DFT results

Calculations on an O atom (bonded to 2 Ga and 2 Zn; 2.66 Å from the defect) at an O vacancy holding one H (charge -1; as H on metal; the missing O was bonded to 1 In and 3 Zn; nearest metals In at 1.6 Å, In at 1.8 Å, Zn at 2.0 Å, Zn at 3.6 Å and In at 3.9 Å) in a-InGaZnO4 cooled at a rate of 270 × 10¹² K/s with HSE06 on r²SCAN geometries (remark: such values missed their lab check; a learned potential made the glass; metals trap two of the electrons, and in HSE06 such forms are almost never as stable as charge +1; includes a lasting rearrangement of the glass; the sign means little, as η is near 1) yield a quadrupole coupling C_Q of ¹⁷O of -2.72 MHz.
Calculations on an O atom (bonded to 4 In; 3.38 Å from the defect) at an O vacancy (charge +2; the missing O was bonded to 3 In and 1 Ga; nearest metals In at 2.2 Å, In at 2.4 Å, Ga at 2.6 Å, In at 2.8 Å and In at 3.8 Å) in amorphous phase of In-Ga-Zn-O with 4:1:1 cation stoichiometry with HSE06 on r²SCAN geometries (remark: such values missed their lab check; a learned potential made the glass) yield a quadrupole coupling C_Q of ¹⁷O of -2.62 MHz.
With LAK on r²SCAN geometries, we obtain for an O atom (bonded to 1 In and 2 Zn; 3.64 Å from the defect) at an O vacancy (charge +2; the missing O was bonded to 2 In and 2 Zn; nearest metals In at 2.2 Å, Zn at 2.5 Å, Zn at 2.5 Å, In at 2.7 Å and In at 3.2 Å) in amorphous ternary oxide containing indium and zinc in a mole ratio of 1 to 3 (remark: such values missed their lab check; a learned potential made the glass) a quadrupole coupling C_Q of ¹⁷O of 3.51 MHz.
With r²SCAN with semicore states, we obtain for an O atom (bonded to 3 In at 2.02 to 2.18 Å) in amorphous ternary oxide containing indium and gallium in a mole ratio of 3 to 1 (quenched structure 1, no defects) (remark: such values missed their lab check; a learned potential made the glass) a quadrupole coupling C_Q of ¹⁷O of 4.58 MHz.
With HSE06 on r²SCAN geometries, we obtain for an O atom (bonded to 2 In and 2 Zn; 2.83 Å from the defect) at an O vacancy (charge 0; the missing O was bonded to 3 In and 1 Ga; nearest metals In at 2.0 Å, In at 2.1 Å, In at 2.3 Å, Ga at 2.6 Å and In at 3.5 Å) in amorphous phase of In-Ga-Zn-O with 5:1:3 cation stoichiometry (remark: such values missed their lab check; a learned potential made the glass; it may ionize in a larger cell) a quadrupole coupling C_Q of ¹⁷O of 1.95 MHz.
With LAK on r²SCAN geometries, we obtain for an O atom (bonded to 3 In and 1 Zn; 3.30 Å from the defect) at an O vacancy holding two H (charge +2; as one H on metal and a hydroxyl; the missing O was bonded to 4 In; nearest metals In at 2.1 Å, In at 2.2 Å, In at 2.7 Å, In at 3.1 Å and In at 3.5 Å) in amorphous In-Zn oxide (In:Zn = 2:1) (remark: such values missed their lab check; a learned potential made the glass) a quadrupole coupling C_Q of ¹⁷O of -1.40 MHz.
With HSE06 on r²SCAN geometries, we obtain for an O atom (bonded to 3 In; 2.06 Å from the defect) at interstitial H (charge +1; as a hydroxyl; nearest metals Zn at 2.5 Å, In at 2.6 Å, In at 2.7 Å, In at 2.9 Å and In at 3.2 Å) in amorphous phase of In-Ga-Zn-O with 2:1:1 cation stoichiometry (remark: such values missed their lab check; a learned potential made the glass) a quadrupole coupling C_Q of ¹⁷O of 4.04 MHz.
With LAK on r²SCAN geometries, we obtain for an O atom (bonded to 1 In and 2 Ga at 1.83 to 2.13 Å) in amorphous phase of In-Ga-Zn-O with 1:3:6 cation stoichiometry (quenched structure 2, no defects) (remark: such values missed their lab check; a learned potential made the glass) a quadrupole coupling C_Q of ¹⁷O of 4.20 MHz.
With HSE06 on r²SCAN geometries, we obtain for an O atom (bonded to 2 In and 1 Ga at 1.82 to 2.16 Å) in amorphous In-Ga oxide (In:Ga = 1:1) (defect-free, quenched sample 4) (remark: such values missed their lab check; a learned potential made the glass) a quadrupole coupling C_Q of ¹⁷O of 5.75 MHz.
With LAK on r²SCAN geometries, we obtain for an O atom (bonded to 2 In and 1 Zn at 1.92 to 2.06 Å) in amorphous phase of In-Ga-Zn-O with 1:3:2 cation stoichiometry (quenched structure 4, no defects) (remark: such values missed their lab check; a learned potential made the glass) a quadrupole coupling C_Q of ¹⁷O of 5.77 MHz.
With LAK on r²SCAN geometries, we obtain for an O atom (bonded to 2 In and 2 Zn; 2.81 Å from the defect) at interstitial H (charge -1; as H on metal; nearest metals Zn at 1.7 Å, In at 2.0 Å, Zn at 2.5 Å, Ga at 3.1 Å and Zn at 3.1 Å) in amorphous phase of In-Ga-Zn-O with 1:1:2 cation stoichiometry (remark: such values missed their lab check; a learned potential made the glass; usually not the lowest form at this charge) a quadrupole coupling C_Q of ¹⁷O of 0.79 MHz.
Calculations on an O atom (bonded to 4 Ga at 1.89 to 2.22 Å) in non-crystalline Ga2O3 (quenched structure 3, no defects) with r²SCAN (remark: such values missed their lab check; a learned potential made the glass) yield a quadrupole coupling C_Q of ¹⁷O of -2.45 MHz and a field-gradient asymmetry η of 0.74.
With r²SCAN, we obtain for an O atom (bonded to 2 Ga and 1 Zn at 1.81 to 2.00 Å) in amorphous phase of In-Ga-Zn-O with 1:2:1 cation stoichiometry (quenched structure 1, no defects) (remark: such values missed their lab check; a learned potential made the glass) a quadrupole coupling C_Q of ¹⁷O of 6.02 MHz and a field-gradient asymmetry η of 0.49.
With HSE06 on r²SCAN geometries, we obtain for an O atom (bonded to 2 In and 2 Zn; to 2 In and 1 Zn without the defect; 3.82 Å from the defect) at an O vacancy holding one H (charge -1; as H on metal; the missing O was bonded to 2 In and 2 Zn; nearest metals In at 1.6 Å, In at 1.9 Å, In at 2.5 Å, Zn at 2.5 Å and Zn at 2.8 Å) in amorphous phase of In-Ga-Zn-O with 5:1:6 cation stoichiometry (remark: such values missed their lab check; a learned potential made the glass; it may ionize in a larger cell; metals trap two of the electrons, and in HSE06 such forms are almost never as stable as charge +1; includes a lasting rearrangement of the glass) a quadrupole coupling C_Q of ¹⁷O of 2.29 MHz.
With LAK on r²SCAN geometries, we obtain for an O atom (bonded to 3 In; 3.48 Å from the defect) at interstitial H (charge +1; as a hydroxyl; nearest metals In at 2.6 Å, In at 2.6 Å, In at 2.8 Å, In at 2.8 Å and In at 3.5 Å) in non-crystalline In2O3 (remark: such values missed their lab check; a learned potential made the glass) a quadrupole coupling C_Q of ¹⁷O of 4.55 MHz.
With LAK on r²SCAN geometries, we obtain for an O atom (bonded to 1 In, 1 Ga and 1 Zn at 1.82 to 2.11 Å) in amorphous In-Ga-Zn oxide (In:Ga:Zn = 4:2:3) (defect-free, quenched sample 5) (remark: such values missed their lab check; a learned potential made the glass) a quadrupole coupling C_Q of ¹⁷O of 5.73 MHz.
Calculations on an O atom (bonded to 3 In and 1 Zn; 3.82 Å from the defect) at interstitial H (charge -1; as a hydroxyl; nearest metals Zn at 2.4 Å, Zn at 2.5 Å, In at 2.7 Å, In at 2.7 Å and In at 3.5 Å) in amorphous ternary oxide containing indium and zinc in a mole ratio of 5 to 1 with LAK on r²SCAN geometries (remark: such values missed their lab check; a learned potential made the glass; it may ionize in a larger cell; metals trap two of the electrons, and in HSE06 such forms are almost never as stable as charge +1; includes a lasting rearrangement of the glass) yield a quadrupole coupling C_Q of ¹⁷O of 2.76 MHz.